Simulation summary

With r2SCAN+rVV10, we obtain for amorphous Hf54Si24Al11Ti11 oxide (remark: a learned potential made the glass; this method failed its lab check; its conductivities tend to be low) an Allen-Feldman thermal conductivity at 100 K of 0.343 W m⁻¹ K⁻¹, an Allen-Feldman thermal conductivity at 150 K of 0.479 W m⁻¹ K⁻¹, an Allen-Feldman thermal conductivity at 200 K of 0.582 W m⁻¹ K⁻¹, an Allen-Feldman thermal conductivity at 250 K of 0.660 W m⁻¹ K⁻¹, an Allen-Feldman thermal conductivity at 400 K of 0.793 W m⁻¹ K⁻¹ and an Allen-Feldman thermal conductivity at 500 K of 0.838 W m⁻¹ K⁻¹.

With r2SCAN+rVV10, we obtain for melt-quenched amorphous S0.5Ge0.27Te0.23 (remark: a learned potential made the glass; this method failed its lab check; its conductivities tend to be low) an Allen-Feldman thermal conductivity at 100 K of 0.128 W m⁻¹ K⁻¹, an Allen-Feldman thermal conductivity at 150 K of 0.141 W m⁻¹ K⁻¹, an Allen-Feldman thermal conductivity at 200 K of 0.148 W m⁻¹ K⁻¹, an Allen-Feldman thermal conductivity at 250 K of 0.152 W m⁻¹ K⁻¹, an Allen-Feldman thermal conductivity at 400 K of 0.157 W m⁻¹ K⁻¹ and an Allen-Feldman thermal conductivity at 500 K of 0.158 W m⁻¹ K⁻¹.

With r2SCAN+rVV10, we obtain for melt-quenched amorphous Zr0.62Nb0.24Hf0.14O2.12 (remark: a learned potential made the glass; this method failed its lab check; its conductivities tend to be low) an Allen-Feldman thermal conductivity at 600 K of 1.12 W m⁻¹ K⁻¹.

With r2SCAN+rVV10, we obtain for amorphous Ti57Zr23Pb20 oxide (remark: a learned potential made the glass; this method failed its lab check; its conductivities tend to be low) an Allen-Feldman thermal conductivity at 600 K of 1.03 W m⁻¹ K⁻¹.

Calculations on melt-quenched amorphous SnZnOx (Sn:Zn = 61:39) with r2SCAN+rVV10 (remark: a learned potential made the glass; this method failed its lab check; its conductivities tend to be low) yield an Allen-Feldman thermal conductivity at 100 K of 0.450 W m⁻¹ K⁻¹, an Allen-Feldman thermal conductivity at 150 K of 0.597 W m⁻¹ K⁻¹, an Allen-Feldman thermal conductivity at 200 K of 0.698 W m⁻¹ K⁻¹, an Allen-Feldman thermal conductivity at 250 K of 0.767 W m⁻¹ K⁻¹, an Allen-Feldman thermal conductivity at 400 K of 0.874 W m⁻¹ K⁻¹ and an Allen-Feldman thermal conductivity at 500 K of 0.905 W m⁻¹ K⁻¹.

Calculations on amorphous Al57Zn19Na14Si10 oxide with r2SCAN+rVV10 (remark: a learned potential made the glass; this method failed its lab check; its conductivities tend to be low) yield an Allen-Feldman thermal conductivity at 600 K of 1.20 W m⁻¹ K⁻¹.

With r2SCAN+rVV10, we obtain for melt-quenched amorphous Ba0.45Zn0.32Si0.23O1.23 (remark: a learned potential made the glass; this method failed its lab check; its conductivities tend to be low) an Allen-Feldman thermal conductivity at 100 K of 0.313 W m⁻¹ K⁻¹, an Allen-Feldman thermal conductivity at 150 K of 0.374 W m⁻¹ K⁻¹, an Allen-Feldman thermal conductivity at 200 K of 0.412 W m⁻¹ K⁻¹, an Allen-Feldman thermal conductivity at 250 K of 0.437 W m⁻¹ K⁻¹, an Allen-Feldman thermal conductivity at 400 K of 0.476 W m⁻¹ K⁻¹ and an Allen-Feldman thermal conductivity at 500 K of 0.489 W m⁻¹ K⁻¹.

Calculations on melt-quenched amorphous Se0.39Te0.29Ge0.22Sb0.1 with r2SCAN+rVV10 (remark: a learned potential made the glass; this method failed its lab check; its conductivities tend to be low) yield an Allen-Feldman thermal conductivity at 100 K of 0.122 W m⁻¹ K⁻¹, an Allen-Feldman thermal conductivity at 150 K of 0.128 W m⁻¹ K⁻¹, an Allen-Feldman thermal conductivity at 200 K of 0.130 W m⁻¹ K⁻¹, an Allen-Feldman thermal conductivity at 250 K of 0.131 W m⁻¹ K⁻¹, an Allen-Feldman thermal conductivity at 400 K of 0.133 W m⁻¹ K⁻¹ and an Allen-Feldman thermal conductivity at 500 K of 0.133 W m⁻¹ K⁻¹.

Calculations on melt-quenched amorphous Hf0.54Ti0.46O2 with r2SCAN+rVV10 (remark: a learned potential made the glass; this method failed its lab check; its conductivities tend to be low) yield an Allen-Feldman thermal conductivity at 600 K of 1.10 W m⁻¹ K⁻¹.

Calculations on melt-quenched amorphous Se0.81Ge0.19 with r2SCAN+rVV10 (remark: a learned potential made the glass; this method failed its lab check; its conductivities tend to be low) yield an Allen-Feldman thermal conductivity at 600 K of 0.131 W m⁻¹ K⁻¹.

With r2SCAN+rVV10, we obtain for amorphous Ge18Ga16Te66 (remark: a learned potential made the glass; this method failed its lab check; its conductivities tend to be low) an Allen-Feldman thermal conductivity at 600 K of 0.136 W m⁻¹ K⁻¹.

Calculations on melt-quenched amorphous La0.92Hf0.08O1.54 with r2SCAN+rVV10 (remark: a learned potential made the glass; this method failed its lab check; its conductivities tend to be low) yield an Allen-Feldman thermal conductivity at 100 K of 0.448 W m⁻¹ K⁻¹, an Allen-Feldman thermal conductivity at 150 K of 0.576 W m⁻¹ K⁻¹, an Allen-Feldman thermal conductivity at 200 K of 0.655 W m⁻¹ K⁻¹, an Allen-Feldman thermal conductivity at 250 K of 0.705 W m⁻¹ K⁻¹, an Allen-Feldman thermal conductivity at 400 K of 0.773 W m⁻¹ K⁻¹ and an Allen-Feldman thermal conductivity at 500 K of 0.792 W m⁻¹ K⁻¹.

Calculations on melt-quenched amorphous silicon-boron-carbon-hydrogen (10 at.% Si, 42 at.% B, 41 at.% C and 7 at.% H, 2.721 g/cc) with r2SCAN+rVV10 (remark: a learned potential made the glass; the glass is under strong stress; this method failed its lab check; its conductivities tend to be low) yield an Allen-Feldman thermal conductivity at 100 K of 0.471 W m⁻¹ K⁻¹, an Allen-Feldman thermal conductivity at 150 K of 0.839 W m⁻¹ K⁻¹, an Allen-Feldman thermal conductivity at 200 K of 1.17 W m⁻¹ K⁻¹, an Allen-Feldman thermal conductivity at 250 K of 1.44 W m⁻¹ K⁻¹, an Allen-Feldman thermal conductivity at 400 K of 1.95 W m⁻¹ K⁻¹ and an Allen-Feldman thermal conductivity at 500 K of 2.13 W m⁻¹ K⁻¹.

With r2SCAN+rVV10, we obtain for amorphous Si63Al27B10 oxide (remark: a learned potential made the glass; this method failed its lab check; its conductivities tend to be low) an Allen-Feldman thermal conductivity at 600 K of 1.09 W m⁻¹ K⁻¹.

With r2SCAN+rVV10, we obtain for melt-quenched amorphous silicon calcium aluminum oxynitride (Ca/(Si+Ca+Al) = 0.17, Al/(Si+Ca+Al) = 0.11, N/(N+O) = 0.59) (remark: a learned potential made the glass; this method failed its lab check; its conductivities tend to be low) an Allen-Feldman thermal conductivity at 100 K of 0.448 W m⁻¹ K⁻¹, an Allen-Feldman thermal conductivity at 150 K of 0.685 W m⁻¹ K⁻¹, an Allen-Feldman thermal conductivity at 200 K of 0.860 W m⁻¹ K⁻¹, an Allen-Feldman thermal conductivity at 250 K of 0.990 W m⁻¹ K⁻¹, an Allen-Feldman thermal conductivity at 400 K of 1.22 W m⁻¹ K⁻¹ and an Allen-Feldman thermal conductivity at 500 K of 1.30 W m⁻¹ K⁻¹.

With r2SCAN+rVV10, we obtain for melt-quenched amorphous La0.53Te0.47O1.73 (remark: a learned potential made the glass; this method failed its lab check; its conductivities tend to be low) an Allen-Feldman thermal conductivity at 100 K of 0.326 W m⁻¹ K⁻¹, an Allen-Feldman thermal conductivity at 150 K of 0.412 W m⁻¹ K⁻¹, an Allen-Feldman thermal conductivity at 200 K of 0.468 W m⁻¹ K⁻¹, an Allen-Feldman thermal conductivity at 250 K of 0.506 W m⁻¹ K⁻¹, an Allen-Feldman thermal conductivity at 400 K of 0.563 W m⁻¹ K⁻¹ and an Allen-Feldman thermal conductivity at 500 K of 0.581 W m⁻¹ K⁻¹.